Relaxed structures from a DFT study of these cases:
- a 2-atom Bi cluster on 4H-SiC(0001), with one H on each top Si atom
- a single Bi adatom on 4H-SiC(0001), with one H on each top Si atom
- a 3-atom Bi cluster on 4H-SiC(0001), with one H on each top Si atom
- a 4-atom Bi cluster on 4H-SiC(0001), with one H on each top Si atom

They can include metastable forms and reference structures, such as a clean host or a free molecule. Learned potentials proposed many of the starting structures, and made any amorphous part.

A slab (Bi4C48H24Si48), relaxed in rev-vdW-DF2 with the first 36 atoms held:
124
Lattice="10.6518 0 0 -5.3259 9.2248 0 0 0 29.3" pbc="T T F"
H 0 0 2
H 5.326 0 2
H 2.663 1.537 2
H 7.989 1.537 2
H 0 3.075 2
H 5.326 3.075 2
H -2.663 4.612 2
H 2.663 4.612 2
H 0 6.15 2
H 5.326 6.15 2
H -2.663 7.687 2
H 2.663 7.687 2
C 0 0 3.098
C 5.326 0 3.098
C 2.663 1.537 3.098
C 7.989 1.537 3.098
C 0 3.075 3.098
C 5.326 3.075 3.098
C -2.663 4.612 3.098
C 2.663 4.612 3.098
C 0 6.15 3.098
C 5.326 6.15 3.098
C -2.663 7.687 3.098
C 2.663 7.687 3.098
Si 3.551 0 3.729
Si 8.876 0 3.729
Si 0.888 1.537 3.729
Si 6.214 1.537 3.729
Si -1.775 3.075 3.729
Si 3.551 3.075 3.729
Si 0.888 4.612 3.729
Si 6.214 4.612 3.729
Si -1.775 6.15 3.729
Si 3.551 6.15 3.729
Si -4.438 7.687 3.729
Si 0.888 7.687 3.729
C 3.551 0 5.624
C 8.877 0 5.624
C 0.888 1.537 5.624
C 6.214 1.538 5.624
C -1.775 3.075 5.624
C 3.55 3.075 5.624
C 0.887 4.612 5.624
C 6.214 4.612 5.624
C -1.775 6.149 5.624
C 3.55 6.15 5.624
C -4.438 7.686 5.624
C 0.888 7.688 5.624
Si 0.001 -0.001 6.259
Si 5.326 0 6.259
Si 2.663 1.537 6.259
Si 7.989 1.537 6.259
Si 0 3.074 6.259
Si 5.325 3.075 6.259
Si -2.663 4.612 6.259
Si 2.663 4.612 6.259
Si 5.326 6.149 6.259
Si 0.001 6.15 6.259
Si -2.662 7.687 6.258
Si 2.663 7.688 6.259
C 0.001 -0.001 8.149
C 5.326 0 8.149
C 2.663 1.536 8.149
C 7.99 1.539 8.15
C 0 3.074 8.149
C 5.325 3.076 8.149
C -2.662 4.612 8.149
C 2.662 4.612 8.15
C 0 6.149 8.149
C 5.327 6.149 8.149
C -2.662 7.686 8.148
C 2.663 7.688 8.149
Si 7.101 0.001 8.788
Si -0.887 1.536 8.789
Si 4.438 1.538 8.788
Si 1.775 3.073 8.788
Si 7.1 3.075 8.788
Si -0.887 4.612 8.79
Si 4.437 4.613 8.789
Si -3.55 6.149 8.788
Si 1.775 6.15 8.788
Si -0.887 7.687 8.788
Si 4.438 7.687 8.788
Si -3.55 9.223 8.789
C 7.101 0.001 10.688
C -0.887 1.537 10.688
C 4.438 1.539 10.687
C 1.773 3.073 10.687
C 7.101 3.076 10.688
C -0.887 4.611 10.69
C 4.438 4.613 10.69
C -3.547 6.149 10.686
C 1.774 6.149 10.687
C -0.887 7.686 10.687
C 4.439 7.687 10.687
C -3.55 9.224 10.69
Si 0.001 -0.001 11.314
Si 5.324 0 11.307
Si 2.663 1.537 11.312
Si 7.99 1.539 11.309
Si 0 3.074 11.315
Si 5.326 3.075 11.311
Si -2.662 4.612 11.314
Si 2.661 4.611 11.308
Si 0 6.149 11.316
Si 5.329 6.151 11.307
Si -2.662 7.686 11.313
Si 2.663 7.687 11.312
H 5.32 0 12.809
H 10.651 0 12.816
H 2.664 1.539 12.813
H 7.992 1.543 12.811
H 0.001 3.073 12.816
H 5.327 3.074 12.813
H 2.657 4.606 12.81
H 7.987 4.613 12.815
H 0.001 6.15 12.817
H 5.338 6.152 12.809
H -2.662 7.685 12.814
H 2.662 7.687 12.812
Bi 6.962 0.158 15.568
Bi 3.738 5.975 15.557
Bi 4.417 8.744 16.278
Bi 0.998 6.634 16.391

A slab (Bi4C48H24Si48), relaxed in PBEsol with the first 36 atoms held:
124
Lattice="10.6518 0 0 -5.3259 9.2248 0 0 0 29.3" pbc="T T F"
H 0 0 2
H 5.326 0 2
H 2.663 1.537 2
H 7.989 1.537 2
H 0 3.075 2
H 5.326 3.075 2
H -2.663 4.612 2
H 2.663 4.612 2
H 0 6.15 2
H 5.326 6.15 2
H -2.663 7.687 2
H 2.663 7.687 2
C 0 0 3.098
C 5.326 0 3.098
C 2.663 1.537 3.098
C 7.989 1.537 3.098
C 0 3.075 3.098
C 5.326 3.075 3.098
C -2.663 4.612 3.098
C 2.663 4.612 3.098
C 0 6.15 3.098
C 5.326 6.15 3.098
C -2.663 7.687 3.098
C 2.663 7.687 3.098
Si 3.551 0 3.729
Si 8.876 0 3.729
Si 0.888 1.537 3.729
Si 6.214 1.537 3.729
Si -1.775 3.075 3.729
Si 3.551 3.075 3.729
Si 0.888 4.612 3.729
Si 6.214 4.612 3.729
Si -1.775 6.15 3.729
Si 3.551 6.15 3.729
Si -4.438 7.687 3.729
Si 0.888 7.687 3.729
C 3.551 0 5.617
C 8.877 0 5.617
C 0.888 1.537 5.617
C 6.214 1.537 5.617
C -1.775 3.075 5.617
C 3.551 3.075 5.617
C 0.888 4.612 5.617
C 6.214 4.612 5.617
C -1.775 6.15 5.617
C 3.551 6.15 5.617
C -4.438 7.687 5.617
C 0.888 7.687 5.617
Si 0 0 6.247
Si 5.326 0 6.247
Si 2.663 1.537 6.247
Si 7.989 1.537 6.247
Si 0 3.075 6.247
Si 5.326 3.075 6.247
Si -2.663 4.612 6.247
Si 2.663 4.612 6.247
Si 0 6.15 6.247
Si 5.326 6.15 6.247
Si -2.663 7.687 6.247
Si 2.663 7.687 6.247
C 0 0 8.131
C 5.326 0 8.132
C 2.663 1.537 8.131
C 7.989 1.537 8.131
C 0 3.075 8.131
C 5.326 3.075 8.132
C -2.663 4.612 8.131
C 2.663 4.612 8.131
C 0 6.15 8.131
C 5.326 6.15 8.132
C -2.663 7.687 8.132
C 2.663 7.687 8.132
Si 1.776 0 8.767
Si 7.101 0 8.767
Si -0.887 1.537 8.766
Si 4.438 1.537 8.767
Si 1.776 3.075 8.766
Si 7.102 3.075 8.767
Si -0.887 4.612 8.766
Si 4.439 4.612 8.767
Si -3.55 6.15 8.767
Si 1.776 6.15 8.767
Si -0.887 7.687 8.767
Si 4.439 7.687 8.767
C 1.776 0 10.661
C 7.101 0 10.66
C -0.888 1.537 10.658
C 4.439 1.537 10.66
C 1.776 3.075 10.658
C 7.101 3.075 10.661
C -0.888 4.613 10.658
C 4.439 4.612 10.66
C -3.55 6.15 10.66
C 1.776 6.15 10.661
C -0.887 7.687 10.66
C 4.439 7.687 10.66
Si 0 0.001 11.276
Si 5.326 0 11.277
Si 2.663 1.538 11.277
Si 7.99 1.537 11.277
Si 0 3.075 11.277
Si 5.326 3.075 11.277
Si -2.662 4.612 11.276
Si 2.663 4.611 11.276
Si 0 6.149 11.277
Si 5.326 6.15 11.276
Si -2.663 7.687 11.277
Si 2.663 7.688 11.277
H -0.003 0.004 12.783
H 5.326 0 12.78
H 2.661 1.543 12.783
H 7.995 1.537 12.783
H 0 3.075 12.782
H 5.324 3.075 12.78
H -2.657 4.613 12.782
H 2.661 4.607 12.782
H -0.003 6.145 12.783
H 5.326 6.15 12.78
H -2.662 7.685 12.78
H 2.664 7.689 12.78
Bi -0.75 1.527 15.709
Bi 1.708 3.193 15.699
Bi -0.964 4.488 15.688
Bi -0.004 3.087 18.132

A slab (Bi4C48H24Si48), relaxed in rev-vdW-DF2 with the first 36 atoms held:
124
Lattice="10.6518 0 0 -5.3259 9.2248 0 0 0 29.3" pbc="T T F"
H 0 0 2
H 5.326 0 2
H 2.663 1.537 2
H 7.989 1.537 2
H 0 3.075 2
H 5.326 3.075 2
H -2.663 4.612 2
H 2.663 4.612 2
H 0 6.15 2
H 5.326 6.15 2
H -2.663 7.687 2
H 2.663 7.687 2
C 0 0 3.098
C 5.326 0 3.098
C 2.663 1.537 3.098
C 7.989 1.537 3.098
C 0 3.075 3.098
C 5.326 3.075 3.098
C -2.663 4.612 3.098
C 2.663 4.612 3.098
C 0 6.15 3.098
C 5.326 6.15 3.098
C -2.663 7.687 3.098
C 2.663 7.687 3.098
Si 3.551 0 3.729
Si 8.876 0 3.729
Si 0.888 1.537 3.729
Si 6.214 1.537 3.729
Si -1.775 3.075 3.729
Si 3.551 3.075 3.729
Si 0.888 4.612 3.729
Si 6.214 4.612 3.729
Si -1.775 6.15 3.729
Si 3.551 6.15 3.729
Si -4.438 7.687 3.729
Si 0.888 7.687 3.729
C 3.551 0 5.624
C 8.877 0 5.624
C 0.888 1.537 5.624
C 6.214 1.537 5.624
C -1.775 3.075 5.624
C 3.551 3.075 5.624
C 0.888 4.612 5.624
C 6.214 4.612 5.624
C -1.775 6.15 5.624
C 3.551 6.15 5.624
C -4.438 7.687 5.624
C 0.888 7.687 5.624
Si 0 0 6.259
Si 5.326 0 6.259
Si 2.663 1.537 6.259
Si 7.989 1.537 6.26
Si 0 3.075 6.26
Si 5.326 3.075 6.259
Si -2.663 4.612 6.259
Si 2.663 4.612 6.259
Si 0 6.15 6.259
Si 5.326 6.15 6.259
Si -2.663 7.687 6.259
Si 2.663 7.687 6.259
C 0 0 8.149
C 5.326 0 8.15
C 2.663 1.537 8.15
C 7.989 1.537 8.15
C 0 3.075 8.15
C 5.326 3.075 8.15
C -2.663 4.612 8.15
C 2.664 4.612 8.15
C 5.326 6.15 8.15
C 0 6.15 8.15
C -2.663 7.687 8.15
C 2.663 7.687 8.15
Si 1.776 0 8.79
Si 7.101 0 8.79
Si -0.887 1.537 8.79
Si 4.439 1.537 8.79
Si 1.776 3.075 8.79
Si 7.101 3.075 8.79
Si -0.887 4.613 8.789
Si 4.439 4.612 8.79
Si 1.776 6.15 8.79
Si -3.55 6.15 8.79
Si -0.888 7.688 8.79
Si 4.438 7.687 8.79
C 1.776 0 10.689
C 7.101 -0.001 10.69
C -0.888 1.536 10.688
C 4.439 1.537 10.69
C 1.776 3.075 10.688
C 7.101 3.074 10.689
C -0.888 4.613 10.688
C 4.439 4.612 10.689
C -3.551 6.15 10.689
C 1.776 6.15 10.69
C -0.888 7.688 10.689
C 4.438 7.686 10.689
Si 0 -0.001 11.311
Si 5.326 0 11.314
Si 2.664 1.538 11.313
Si 7.989 1.537 11.314
Si 0 3.075 11.312
Si 5.327 3.075 11.314
Si -2.663 4.612 11.311
Si 2.664 4.612 11.311
Si 5.326 6.15 11.313
Si 0 6.15 11.313
Si -2.663 7.687 11.314
Si 2.663 7.687 11.314
H 0 -0.001 12.813
H 5.326 0 12.815
H 2.663 1.538 12.814
H 7.99 1.536 12.814
H 0 3.074 12.811
H 5.326 3.075 12.815
H -2.663 4.613 12.813
H 2.664 4.612 12.813
H 5.326 6.149 12.814
H 0 6.15 12.814
H -2.663 7.686 12.815
H 2.664 7.687 12.815
Bi -0.756 1.515 15.806
Bi 1.729 3.193 15.797
Bi -0.967 4.506 15.787
Bi 0.001 3.087 18.253
